Computed values

TM predicts that Ca2Pd3Sb [R-3m] has an average DOS within approximately ±0.2 eV of the Fermi level of 0.503 states/eV per atom.
HISS+SOC gives TaNbN [P4/nmm] an average DOS within approximately ±0.2 eV of the Fermi level of 0.418 states/eV per atom.
r²SCAN gives LaNiSiN [P4/nmm] an average DOS within approximately ±0.2 eV of the Fermi level of 0.457 states/eV per atom, a polycrystalline shear modulus in the Voigt-Reuss-Hill approximation of 72.53 GPa, a Hill-averaged Young's modulus of 187.1 GPa, an elastic stiffness coefficient c11 of 217.5 GPa, an elastic stiffness coefficient c12 of 99.72 GPa and an elastic stiffness coefficient c13 of 107.7 GPa.
vdW-DF-cx predicts that Ni5SbTe2 [I4/mmm] has an average DOS within approximately ±0.2 eV of the Fermi level of 0.706 states/eV per atom.
LDA predicts that Sr2MnO2Cl2 [I4/mmm] (ε_[001] = -0.8%, uniaxial) has an average DOS within approximately ±0.2 eV of the Fermi level of 0.338 states/eV per atom, an electron spin polarization in an energy window around EF of -73.61 % and a maximum site-projected spin moment of 3.846 μ_B.
optB88-vdW predicts that Ni2AuIn3 [Cmmm] has an average DOS within approximately ±0.2 eV of the Fermi level of 0.519 states/eV per atom.
GGA-PBEsol gives MnCd3O4 [Pmmm] (fixed MgCd3O4 cell) an average DOS within approximately ±0.2 eV of the Fermi level of 0.164 states/eV per atom, an electron spin polarization in an energy window around EF of 82.12 % and a maximum site-projected spin moment of 4.181 μ_B.
HLE17 gives CoBi2O6 [P-31m] (ε_[0001] = +2.4%, uniaxial) an average DOS within approximately ±0.2 eV of the Fermi level of 0.164 states/eV per atom, an electron spin polarization in an energy window around EF of -96.10 % and a maximum site-projected spin moment of 2.669 μ_B.
LDA gives Pd5AuAg2 [P2/m] an average DOS within approximately ±0.2 eV of the Fermi level of 1.048 states/eV per atom.
r²SCAN gives MnGaAl [P42/mmc] an average DOS within approximately ±0.2 eV of the Fermi level of 0.399 states/eV per atom, an electron spin polarization in an energy window around EF of -11.89 % and a maximum site-projected spin moment of 2.390 μ_B.
r²SCAN predicts that SrRhGe3 [I4mm] (at a pressure of 7.5 GPa) has an average DOS within approximately ±0.2 eV of the Fermi level of 0.316 states/eV per atom.
LDA predicts that Mg5Au [P4/mmm] (fixed Mg5Ni cell) has an average DOS within approximately ±0.2 eV of the Fermi level of 0.373 states/eV per atom.
optB88-vdW gives Nb3Ru4Ag [I4/mmm] (fixed Nb3Ru4Cu cell) an average DOS within approximately ±0.2 eV of the Fermi level of 0.434 states/eV per atom.
BEEF-vdW gives TaMn4Ru [F-43m] (+1% biaxial strain in the (111) plane) an average DOS within approximately ±0.2 eV of the Fermi level of 1.068 states/eV per atom, a strain-induced change in total energy of 3.518 meV per atom and a mean in-plane stress σ∥ (positive = tensile) of 4.644 GPa.
HSE predicts that Cr4Ru [I4/m] ((001) plane strained biaxially by +1%) has an average DOS within approximately ±0.2 eV of the Fermi level of 0.759 states/eV per atom, a strain-induced change in total energy of 4.523 meV per atom and a mean in-plane stress σ∥ (positive = tensile) of 5.894 GPa.
HSE predicts that SrZn3Ga [I4mm] has an average DOS within approximately ±0.2 eV of the Fermi level of 0.384 states/eV per atom.